C2H8IN (#12) by optB88-vdW (remark: without LO-TO splitting) => highest zone-center phonon 3027 cm-1